First-principles data

monoclinic HfO2, Ta_Hf–Sn_Hf center, charge +1, atom: Sn with 7 O at 2.02 to 2.51 Å, part of the defect | DFT (r2SCAN) | Bader charge of Sn (ground state): 2.56 e
W2C (P-31m, No. 162), vacancy-mediated migration of tin, occupying the W lattice site, associated with a missing W atom | DFT (r2SCAN) | Bader charge of Sn (at the transition state): 0.74 e | magnetic moment of Sn (at the transition state): 0 μB | relaxation volume (at the transition state): 2.6 Å³ | shortest Sn-C distance (at the transition state): 2.22 Å | shortest Sn-W distance (at the transition state): 2.66 Å
VN (P-6m2), Sn on V's site | DFT (r2SCAN) | Bader charge of Sn: 1.74 e | magnetic moment of Sn: 0 μB | relaxation volume: 8.2 Å³ | shortest Sn-N distance: 2.17 Å | shortest Sn-V distance: 2.69 Å